Calculated properties

transition-state theory on optB88-vdW//r²SCAN+rVV10 predicts that the reaction O-H* + Ru(tmm)(CO)3 → O-Ru(CO)3(tmm·H)* (Ru(tmm)(CO)3 = tricarbonyl(trimethylenemethane)ruthenium) at a full inhibitor layer of acetic acid (bound by AcOH + OH* → C2H3O2* + H2O; 3.4 per nm²) on amorphous SiO2 surface bearing 4.1 OH groups per nm² (1.45 nm² surface unit cell, gas-phase pressure of 10 Pa) (remark: not checked against measurements; an unconfirmed saddle; one patch of a glass that a learned potential made; the slab has a lower form; with estimated vibrations) has a common logarithm of the forward reaction rate coefficient (per second, from the adsorbed state) at 250 °C of -3.7.